Simulation summary

At the DD-PBE0 level, the nitrogen-on-oxygen substitutional defect in InGaZnO4 (amorphous) (fourfold O site in the pristine host, with Ga at 1.83 Å and In at 2.11, 2.18 and 2.27 Å) (remark: a learned potential made the glass; not checked against measurements, and a related check on crystals missed; one site in one model) shows a transition level (+1/-1) below Ec of 1.33 eV and a transition level (+1/-1) above Ev of 2.10 eV.